Calculated properties

GeSn2S3Se3 [P3m1] was studied in PBE+D3(BJ), where its ρ equals 5.174 g cm⁻³, its nearest-neighbor distance averaged over all atoms equals 2.592 Å, its unit cell dimension a equals 3.677 Å, its c-axis lattice parameter equals 17.63 Å and its average nearest-neighbor distance at the 6-coordinate Ge site equals 2.548 Å.
AgCu2Zr [Fm-3m] was studied in DFT (PBE), where its ρ equals 8.527 g cm⁻³, its nearest-neighbor distance averaged over all atoms equals 2.743 Å, its unit cell dimension a equals 6.334 Å and its average nearest-neighbor distance at the 8-coordinate Ag site equals 2.743 Å.
As measured, SnZnAg2S4 (I-4) has a density of 4.822 g/cm³ (pirquitasite, X-ray density, natural mineral) and a = 5.776 Å (tetragonal). Within DFT (r2SCAN), SnZnAg2S4 [I-4] is found to have a ρ of 4.779 g cm⁻³, a nearest-neighbor distance averaged over all atoms of 2.402 Å, a unit cell dimension a of 5.813 Å, a c-axis lattice parameter of 10.86 Å and an average nearest-neighbor distance at the 4-coordinate Ag site of 2.555 Å.
ScY3O6 [R3] was studied in DFT (PBEsol), where its ρ equals 4.627 g cm⁻³, its nearest-neighbor distance averaged over all atoms equals 2.153 Å, its unit cell dimension a equals 5.671 Å, its c-axis lattice parameter equals 15.76 Å and its average nearest-neighbor distance at the 6-coordinate Y site equals 2.273 Å.
Ga2In3Sb3As2 [Imm2] was studied in DFT (PBE), where its ρ equals 5.329 g cm⁻³, its nearest-neighbor distance averaged over all atoms equals 2.701 Å, its unit cell dimension a equals 4.446 Å, its lattice constant b equals 4.456 Å, its c-axis lattice parameter equals 31.42 Å and its average nearest-neighbor distance at the 4-coordinate Sb site equals 2.764 Å.
NbHfRu4Si4 [P4/mmm] was studied in DFT (r2SCAN), where its ρ equals 8.650 g cm⁻³, its nearest-neighbor distance averaged over all atoms equals 2.471 Å, its unit cell dimension a equals 4.033 Å, its c-axis lattice parameter equals 9.300 Å and its average nearest-neighbor distance at the 18-coordinate Nb site equals 3.120 Å.
Within DFT (PBE), AlIn4N4As [Imm2] is found to have a ρ of 6.058 g cm⁻³, a nearest-neighbor distance averaged over all atoms of 2.172 Å, a unit cell dimension a of 3.595 Å, a lattice constant b of 3.612 Å, a c-axis lattice parameter of 26.06 Å and an average nearest-neighbor distance at the 4-coordinate N site of 2.147 Å.
Within DFT (PBE), GeHf5N8 [Pm] is found to have a ρ of 8.190 g cm⁻³, a nearest-neighbor distance averaged over all atoms of 2.009 Å, a unit cell dimension a of 8.108 Å, a lattice constant b of 3.504 Å, a c-axis lattice parameter of 8.596 Å and a β (conventional cell) of 116.6 degrees.
L12 FeNi3 [Pm-3m] ((001) plane strained biaxially by -1%) was studied in DFT (PBE), where its ρ equals 8.739 g cm⁻³, its nearest-neighbor distance averaged over all atoms equals 2.481 Å, its minimum distance from Ni to its nearest neighbors equals 2.481 Å, its maximum first-shell bond length around nickel equals 2.506 Å and its perpendicular strain ε_⊥ along the (001) normal equals 1.065 %.
AlGaIn2S6 [Cm] was studied in DFT (PBE), where its ρ equals 3.968 g cm⁻³, its nearest-neighbor distance averaged over all atoms equals 2.410 Å, its unit cell dimension a equals 16.03 Å, its lattice constant b equals 3.791 Å, its c-axis lattice parameter equals 7.275 Å and its β (conventional cell) equals 100.8 degrees.
Within DFT (PBEsol), Ru7Co [P4/mmm] is found to have a ρ of 12.25 g cm⁻³, a nearest-neighbor distance averaged over all atoms of 2.611 Å, a unit cell dimension a of 5.282 Å, a c-axis lattice parameter of 3.723 Å and an average nearest-neighbor distance at the 8-coordinate Ru site of 2.629 Å.
Within DFT (PBE), In2PN [R3m] is found to have a ρ of 5.429 g cm⁻³, a nearest-neighbor distance averaged over all atoms of 2.295 Å, a unit cell dimension a of 3.877 Å, a c-axis lattice parameter of 19.36 Å and an average nearest-neighbor distance at the 4-coordinate N site of 2.286 Å.